gas-phase dissociation NbHEt4⁻ → NbEt4⁻ (rearranged) + H / ωB97M-V//ωB97X-D3(BJ) (remark: not checked against measurements) / dissociation energy at 0 K: 2.53 eV